{"compound": "Zn2Hg5S7", "space_group": "I-4m2, #119", "method": "DFT-PBEsol", "elastic modulus C44 [GPa]": 28.32, "Poisson's ratio (Voigt–Reuss–Hill average)": 0.364, "longitudinal sound velocity v_l (polycrystalline) [km s⁻¹]": 3.635, "transverse wave speed c_T in a polycrystalline solid [km s⁻¹]": 1.680, "Debye temperature from elastic constants [K]": 196.9}
{"compound": "Ag4Mg2Ba", "space_group": "I4/mmm, #139", "method": "PET-OMAD-S (machine-learned potential)", "elastic modulus C44 [GPa]": 17.97, "Poisson's ratio (Voigt–Reuss–Hill average)": 0.314, "longitudinal sound velocity v_l (polycrystalline) [km s⁻¹]": 3.454, "transverse wave speed c_T in a polycrystalline solid [km s⁻¹]": 1.799, "Debye temperature from elastic constants [K]": 215.2}
{"compound": "RuMoVTi", "space_group": "F-43m, #216", "method": "DFT-PBEsol", "elastic modulus C44 [GPa]": 78.57, "Drude ħω_p (rms average over x, y and z) [eV]": 5.996, "direction-averaged resistivity scaling figure of merit (ρ_0λ) [10⁻¹⁶ Ω m²]": 7.464, "Poisson's ratio (Voigt–Reuss–Hill average)": 0.316, "longitudinal sound velocity v_l (polycrystalline) [km s⁻¹]": 6.487, "transverse wave speed c_T in a polycrystalline solid [km s⁻¹]": 3.365}
{"compound": "GaPt2Zr2As", "space_group": "I-42d, #122", "method": "PET-OMat-S (machine-learned potential)", "elastic modulus C44 [GPa]": 66.51, "Poisson's ratio (Voigt–Reuss–Hill average)": 0.321, "longitudinal sound velocity v_l (polycrystalline) [km s⁻¹]": 4.656, "transverse wave speed c_T in a polycrystalline solid [km s⁻¹]": 2.391, "Debye temperature from elastic constants [K]": 293.8}
{"compound": "NbTi3CN3", "space_group": "P4/mmm, #123", "method": "SevenNet-l3i5 (machine-learned potential)", "elastic modulus C44 [GPa]": 118.2, "Poisson's ratio (Voigt–Reuss–Hill average)": 0.282, "longitudinal sound velocity v_l (polycrystalline) [km s⁻¹]": 8.884, "transverse wave speed c_T in a polycrystalline solid [km s⁻¹]": 4.893, "Debye temperature from elastic constants [K]": 749.8}
{"compound": "PdWP2", "space_group": "P63/mmc", "method": "PET-OMat-S (machine-learned potential)", "elastic modulus C44 [GPa]": 77.72, "Poisson's ratio (Voigt–Reuss–Hill average)": 0.334, "longitudinal sound velocity v_l (polycrystalline) [km s⁻¹]": 5.120, "transverse wave speed c_T in a polycrystalline solid [km s⁻¹]": 2.556, "Debye temperature from elastic constants [K]": 343.2}
{"compound": "PdMg2", "space_group": "I4/mcm, #140", "method": "DFT-PBEsol", "elastic modulus C44 [GPa]": 27.61, "Drude ħω_p (rms average over x, y and z) [eV]": 5.126, "Drude ħω_p (ab-plane component) [eV]": 5.609, "c-axis unscreened plasma energy [eV]": 3.988, "direction-averaged resistivity scaling figure of merit (ρ_0λ) [10⁻¹⁶ Ω m²]": 15.04, "basal-plane resistivity scaling figure of merit (ρ_0λ) [10⁻¹⁶ Ω m²]": 12.59}
{"compound": "Au4CaSb2", "space_group": "R-3m, #166", "method": "PET-OMAD-S (machine-learned potential)", "elastic modulus C44 [GPa]": 0.47, "Poisson's ratio (Voigt–Reuss–Hill average)": 0.456}
{"compound": "Ga2NiHf6", "space_group": "P-62m, #189", "method": "PET-OMat-S (machine-learned potential)", "elastic modulus C44 [GPa]": 71.00, "Poisson's ratio (Voigt–Reuss–Hill average)": 0.308, "longitudinal sound velocity v_l (polycrystalline) [km s⁻¹]": 3.877, "transverse wave speed c_T in a polycrystalline solid [km s⁻¹]": 2.042, "Debye temperature from elastic constants [K]": 253.2}
{"compound": "PtCaSi2", "space_group": "P6_3/mmc, #194", "method": "DFT-PBEsol", "elastic modulus C44 [GPa]": 61.94, "Poisson's ratio (Voigt–Reuss–Hill average)": 0.306, "longitudinal sound velocity v_l (polycrystalline) [km s⁻¹]": 4.303, "transverse wave speed c_T in a polycrystalline solid [km s⁻¹]": 2.276, "Debye temperature from elastic constants [K]": 289.9}
{"compound": "AgAuYCa", "space_group": "F-43m, #216", "method": "DFT-HSE06", "elastic modulus C44 [GPa]": 28.36, "Poisson's ratio (Voigt–Reuss–Hill average)": 0.315, "longitudinal sound velocity v_l (polycrystalline) [km s⁻¹]": 3.564, "transverse wave speed c_T in a polycrystalline solid [km s⁻¹]": 1.854, "Debye temperature from elastic constants [K]": 214.4}
{"compound": "TaMgSb", "space_group": "P4/nmm, #129", "method": "PET-OMAD-S (machine-learned potential)", "remark": "doubtful: the cell is unstable against strain in DFT", "elastic modulus C44 [GPa]": 32.76, "Poisson's ratio (Voigt–Reuss–Hill average)": 0.350}
{"compound": "TaTe4", "space_group": "P4/mcc, #124", "method": "DFT-PBEsol", "elastic modulus C44 [GPa]": 11.04, "Poisson's ratio (Voigt–Reuss–Hill average)": 0.273, "longitudinal sound velocity v_l (polycrystalline) [km s⁻¹]": 2.921, "transverse wave speed c_T in a polycrystalline solid [km s⁻¹]": 1.631, "Debye temperature from elastic constants [K]": 176.5}
{"compound": "In3BO3", "space_group": "P63/m", "method": "DFT-PBEsol", "elastic modulus C44 [GPa]": 10.96, "Poisson's ratio (Voigt–Reuss–Hill average)": 0.122, "longitudinal sound velocity v_l (polycrystalline) [km s⁻¹]": 1.942, "transverse wave speed c_T in a polycrystalline solid [km s⁻¹]": 1.274, "Debye temperature from elastic constants [K]": 162.7}
{"compound": "Be2CaP2", "space_group": "P-3m1, #164", "method": "PET-OMAD-S (machine-learned potential)", "elastic modulus C44 [GPa]": 52.94, "Poisson's ratio (Voigt–Reuss–Hill average)": 0.207, "longitudinal sound velocity v_l (polycrystalline) [km s⁻¹]": 8.084, "transverse wave speed c_T in a polycrystalline solid [km s⁻¹]": 4.911, "Debye temperature from elastic constants [K]": 646.4}
{"compound": "InCaAsO", "space_group": "P6_3mc, #186", "method": "SevenNet-0 (machine-learned potential)", "elastic modulus C44 [GPa]": 21.11, "Poisson's ratio (Voigt–Reuss–Hill average)": 0.279, "longitudinal sound velocity v_l (polycrystalline) [km s⁻¹]": 3.970, "transverse wave speed c_T in a polycrystalline solid [km s⁻¹]": 2.199, "Debye temperature from elastic constants [K]": 259.6}
{"compound": "TaPtCuAl", "space_group": "F-43m", "method": "DFT-PBEsol", "elastic modulus C44 [GPa]": 74.20, "Poisson's ratio (Voigt–Reuss–Hill average)": 0.415}
{"compound": "AlGa3In2Sb6", "space_group": "P3m1, #156", "method": "DFT-PBEsol", "elastic modulus C44 [GPa]": 20.17, "Poisson's ratio (Voigt–Reuss–Hill average)": 0.277, "empirically predicted hardness H_V [GPa]": 3.678, "longitudinal sound velocity v_l (polycrystalline) [km s⁻¹]": 3.826, "transverse wave speed c_T in a polycrystalline solid [km s⁻¹]": 2.124, "Debye temperature from elastic constants [K]": 225.0}
{"compound": "chalcopyrite TlAgSe2", "method": "DFT-PBEsol", "elastic modulus C44 [GPa]": 19.02, "Poisson's ratio (Voigt–Reuss–Hill average)": 0.381, "longitudinal sound velocity v_l (polycrystalline) [km s⁻¹]": 3.118, "transverse wave speed c_T in a polycrystalline solid [km s⁻¹]": 1.367, "Debye temperature from elastic constants [K]": 150.6}
{"compound": "IrLiS2", "space_group": "P-3m1, #164", "method": "PET-MAD-S 1.6 (machine-learned potential)", "elastic modulus C44 [GPa]": 37.21, "Poisson's ratio (Voigt–Reuss–Hill average)": 0.258, "longitudinal sound velocity v_l (polycrystalline) [km s⁻¹]": 4.505, "transverse wave speed c_T in a polycrystalline solid [km s⁻¹]": 2.573, "Debye temperature from elastic constants [K]": 338.8}
{"compound": "MnSi2", "space_group": "P6422", "method": "HISS", "remark": "doubtful", "elastic modulus C44 [GPa]": 78.45, "Poisson's ratio (Voigt–Reuss–Hill average)": 0.132, "longitudinal sound velocity v_l (polycrystalline) [km s⁻¹]": 6.201, "transverse wave speed c_T in a polycrystalline solid [km s⁻¹]": 4.037, "Debye temperature from elastic constants [K]": 553.6}
{"compound": "AlHfNi6", "space_group": "P-6m2, #187", "method": "MACE-MPA-0 (machine-learned potential)", "elastic modulus C44 [GPa]": 53.54, "Poisson's ratio (Voigt–Reuss–Hill average)": 0.333, "longitudinal sound velocity v_l (polycrystalline) [km s⁻¹]": 5.129, "transverse wave speed c_T in a polycrystalline solid [km s⁻¹]": 2.567, "Debye temperature from elastic constants [K]": 372.7}
{"compound": "ZnPd3Mg2", "space_group": "P4/mmm, #123", "method": "MACE-MPA-0 (machine-learned potential)", "remark": "doubtful: it relaxed to a cell whose proportions differ from the given one's by over 8%", "elastic modulus C44 [GPa]": 61.88, "Poisson's ratio (Voigt–Reuss–Hill average)": 0.347, "longitudinal sound velocity v_l (polycrystalline) [km s⁻¹]": 4.293, "transverse wave speed c_T in a polycrystalline solid [km s⁻¹]": 2.078, "Debye temperature from elastic constants [K]": 278.9}
{"compound": "Zn2Au2LaMg", "space_group": "P-3m1, #164", "method": "PET-OMat-S (machine-learned potential)", "elastic modulus C44 [GPa]": 21.03, "Poisson's ratio (Voigt–Reuss–Hill average)": 0.347}